First-principles data

We ran harmonic transition-state theory on RPBE//rev-vdW-DF2 on the reaction SiClOH* → SiOH* + Cl* on Si-terminated tetragonal WSi2(112) and found that its log10(k1/s⁻¹), forward step, T = 200 °C is 9.0, its log10(k1/s⁻¹), forward step, T = 300 °C is 9.7 and its log10(k1/s⁻¹), forward step, T = 400 °C is 10.1.
When the surface reaction CHCHCCHO_ads → CHCHCCO_ads + H_ads on single-crystal Ir(111) is calculated with harmonic transition-state theory on RPBE//rev-vdW-DF2, the log10(k1/s⁻¹), forward step, T = 200 °C is 9.8, the log10(k1/s⁻¹), forward step, T = 300 °C is 10.5, the log10(k1/s⁻¹), forward step, T = 400 °C is 11.1 and the log10 of the backward rate constant in site⁻¹ s⁻¹ at 300 °C and unit coverages is 6.8.
When dissociation of adsorbed (CH3)3CNH2 into (CH3)3CNH* and H* on Si-terminated Mo5Si3(110) is calculated with harmonic transition-state theory on RPBE//rev-vdW-DF2, the log10(k1/s⁻¹), forward step, T = 200 °C is 3.4, the log10(k1/s⁻¹), forward step, T = 300 °C is 5.0, the log10(k1/s⁻¹), forward step, T = 400 °C is 6.1, the log10 of the backward rate constant in site⁻¹ s⁻¹ at 300 °C and unit coverages is -0.9 and the reactive sticking coefficient at 300 °C (log10) is -12.6.
We ran harmonic transition-state theory on r2SCAN+rVV10//rev-vdW-DF2 on dissociation of adsorbed SiClI3 into SiClI2* and I* on Si-terminated TaSi2(10-12) (remark: the same calculation in rev-vdW-DF2 missed its lab check on barriers) and found that its log10(k1/s⁻¹), forward step, T = 200 °C is 10.3, its log10(k1/s⁻¹), forward step, T = 300 °C is 10.7, its log10(k1/s⁻¹), forward step, T = 400 °C is 11.0 and its reactive sticking coefficient at 300 °C (log10) is -0.9.